crystal & symmetry & case & method & remark & result \\
\hline
gas-phase electron-impact dissociative ionization IrS + e⁻ → S⁺ + Ir + 2e⁻ & - & - & CCSD(T)//ωB97X-D3(BJ) & not checked against measurements; some of this molecule's thresholds have a large triples correction; includes a large, rough spin-orbit shift & thermochemical threshold at 0 K 14.46 eV \\
CH2CHOH adsorbed on Mo(110) & - & - & rev-vdW-DF2 & this method missed its lab check on binding energies & adsorption free energy in the harmonic approximation at 200 °C and 10 Pa -0.55 eV; adsorption free energy in the harmonic approximation at 300 °C and 10 Pa -0.27 eV; adsorption free energy in the harmonic approximation at 400 °C and 10 Pa 0.01 eV \\
orthorhombic antipolar HfO2 (space group No. 61, Pbca) containing titanium on 6.25% of its cation sites & - & clamped to the polar phase's (001) plane at -2% biaxial strain, in its own lowest orientation, one quasi-random Hf30Ti2O64 cell & DFT (PBEsol) & not checked against measurements & theoretical bandgap energy (counting any defect levels) 3.0 eV \\
the reaction SiH2Cl* → SiHCl* + H* on Si-terminated HfSi(210) (axes b < c < a) & - & - & RPBE//rev-vdW-DF2 & not checked against measurements & ΔrE for separately adsorbed species 0.07 eV \\
zinc blende Al0.67Sc0.33N doped with 16.7% Ga on the cation sites & - & stress-free, one quasi-random Al24Sc16Ga8N48 cell & DFT-LDA & not checked against measurements & energy above the wurtzite phase 90.3 meV per formula unit \\
the gas-phase reaction (CH3)3CNH2 → CH3C(CH2)CH3 + NH3 & - & - & CCSD(T)//PBE0-D3(BJ) & not checked against measurements & enthalpy of reaction at 298 K 59.6 kJ/mol \\
aluminum & Fm-3m, cubic & Pd_Al at the (111) intrinsic stacking fault, relative to its site in the bulk & RPBE on rescaled r2SCAN geometries (VASP) & not checked against measurements & E_site at d = 1.2 Å from the fault center (hexagonal layer) 0.055 eV; site energy at 3.5 Å from the fault center (cubic stacking) 0.074 eV; site energy at 5.8 Å from the fault center (cubic stacking) -0.047 eV \\
bare Ru(0001) & - & band of the Ru-B stretch of B bonded to two Cl and three Ru (mixed with the skeletal bend at B bonded to two Cl and three Ru; one mode per cell) at the reacting site after the step BCl3 → BCl2* + Cl*, 1.0 nm² cell & DFT (PBEsol) & such values missed their lab check in r2SCAN+rVV10; the product may have lower forms & ω_harm 420 cm⁻¹ \\